Calculated properties

Within vdW-DF2, ordered CuCo2Sn0.75Si0.25 (R-3m, #166) (remark: doubtful: the average over energy may be far from the value at the Fermi level itself, and can even change the other way) is found to have a N(E) within ~0.4 eV of E_F of 0.993 states/eV per atom.
Within vdW-DF3-opt1, NbRb2Br2I4 (C2/m, #12) (+1.5% [100] uniaxial strain, lateral dimensions fixed) is found to have a N(E) within ~0.2 eV of E_F of 1.119 states/eV per atom.
Within MS-PBEl, Sn4HgPt3Ba2 (P-4m2, #115) is found to have a volume per atom of 24.9 Å³ per atom.
Within r2SCAN+D3(BJ), VAl2 (I4/mmm) (remark: not the ground state) is found to have a calculated bandgap energy of 0.00 eV.
ordered Mg0.25Hg0.75S (R3m, #160) (biaxial ε_∥ = +0.8%, (0001) plane) was studied in DFT-HSE06, where its volume per atom equals 25.4 Å³ per atom.
SrPbW2O8 (I-4) was studied in DFT-r2SCAN, where its calculated bandgap energy equals 3.92 eV.
MgCa5Se6 (P-62m, #189) was studied in DFT-r2SCAN, where its formation enthalpy equals -2.03 eV per atom.
Within rVV10, C5H5ClIN (P21/m, #11) (ε_[001] = -2.25%, uniaxial) (remark: doubtful) is found to have a CBM effective mass of 2.21 m_0.
ordered Cs0.5Rb0.5BrCl2 (R-3m, #166) was studied in DFT (LDA), where its calculated bandgap energy equals 1.92 eV.
Within DFT-r2SCAN, AgV5C2 (Immm, #71) is found to have a ρ of 6.853 g cm⁻³, a mean nearest-neighbour (NN) spacing of 2.160 Å, a lattice parameter a of 3.130 Å, a lattice parameter b of 5.440 Å, a length of lattice vector c of 11.01 Å and a mean distance d_avg of the 10 nearest atoms from the Ag site of 2.729 Å.
Within DFT-PBEsol, BaTa4C6 (P4/mmm) (+1% uniaxial strain along [110]) is found to have a calculated bandgap energy of 0.00 eV.
Mn2Cl2BrI (R3m) (-0.5% uniaxial strain along [0001]) was studied in GW (G₀W₀@r2SCAN), where its calculated bandgap energy equals 3.92 eV.
Within GW (G₀W₀@r2SCAN), Al2PAs (R3m) (-1.6% biaxial strain in the (10-10) plane) is found to have a calculated smallest direct gap of 3.042 eV.
Al3Cu2Ru (P-3m1, #164) was studied in BEEF-vdW, where its lowest zone-center optical phonon frequency (negative if imaginary) equals 120.0 cm-1.
TaTiW2Co8 (P3m1) was studied in DFT-PBEsol, where its formation enthalpy equals -0.16 eV per atom.
AuWZr2 (P4/mmm, #123) was studied in DFT-HSE06, where its calculated bandgap energy equals 0.00 eV.
Within DFT (LDA), Co2Sn (P63/mmc) is found to have a N(E) within ~0.2 eV of E_F of 1.779 states/eV per atom, a spin polarization P close to the Fermi level of -59.11 % and a maximum site-projected spin moment of 0.979 μB.
SnBaS3 (Pm-3m, #221) (under 12 GPa) was studied in DFT-r2SCAN, where its volume per atom equals 22.3 Å³ per atom.
Within LAK, InAgAuCo (F-43m, #216) (remark: not the ground state) is found to have a magnetization M of 0.46 Bohr magnetons per atom.
B4NP2As (P3m1, #156) (under 10 GPa) was studied in TPSS, where its volume per atom equals 10.3 Å³ per atom.
ordered Ta1.5Nb0.5SnS6 (P1, #1) was studied in DFT (LDA) (remark: doubtful: it includes the strain energy of another functional's geometry), where its formation enthalpy equals -0.80 eV per atom.
Sn6Cu3Ag2Co (P3m1, #156) was studied in DFT-r2SCAN, where its ρ equals 8.278 g cm⁻³, its mean nearest-neighbour (NN) spacing equals 2.620 Å, its lattice parameter a equals 4.136 Å, its length of lattice vector c equals 15.95 Å and its mean distance d_avg of the 8 nearest atoms from the Ag site equals 2.843 Å.
NbCs3O4 (Imm2, #44) was studied in vdW-DF, where its volume per atom equals 27.6 Å³ per atom.
AgCu4Mg3Zn (Fmm2) was studied in DFT-r2SCAN, where its volume per atom equals 14.8 Å³ per atom.
Ag6Au (R-3m, #166) (under 10 GPa) was studied in DFT-r2SCAN, where its lattice parameter a equals 4.510 Å, its length of lattice vector c equals 19.31 Å, its ρ equals 12.36 g cm⁻³ and its mean nearest-neighbour (NN) spacing equals 2.750 Å.
ordered Fr2MgTe0.5Se1.5 (Cm, #8) was studied in DFT-r2SCAN, where its volume per atom equals 41.2 Å³ per atom.
In3ZnCo8Mn4 (Pm-3m, #221) (biaxial ε_∥ = +1%, (110) plane) was studied in DFT-PBEsol, where its magnetization M equals 1.03 Bohr magnetons per atom.
Within sX-LDA, a two-dimensional (2D) nanosheet of Ge2Bi2Se5 is found to have an EA of 5.15 eV.
hexagonal Pm2O3 was studied in vdW-DF-C09, where its volume per atom equals 14.9 Å³ per atom.
Within r2SCAN-L, Ga2Cu3Pt2 (R3m, #160) (ε_[0001] = +1.5%, uniaxial) is found to have a calculated bandgap energy of 0.00 eV.
Within DFT-r2SCAN, Pb3MgSe4 (R-3m) is found to have a direction-averaged hole mass m_h (harmonic mean) of 0.176 m_0.
Li2CrBr4 (C2/m) was studied in DFT-HSE06, where its maximum site-projected spin moment equals 3.739 μB.